{"formula": "RbAuSi4As4", "sg": "P2/m", "xc": "r2SCAN+rVV10", "formation energy [eV/atom]": -0.21}
{"formula": "Li2In2SnSi", "sg": "I-42d", "xc": "r2SCAN", "volume [Å³/atom]": 22.6}